compound & case & method & remark & log10 of an upper bound on the total one-step unimolecular decomposition rate in s⁻¹ (400 °C) \\
\hline
gaseous BH2N(C(CH3)(NCH(CH3)2))(CH(CH3)2) & 10 Pa in 100 Pa of N2 & unimolecular rate theory on PBE0-D3(BJ) & the same calculation in ωB97M-V missed its lab check on main-group rates; faster routes may be missing & -1.1 \\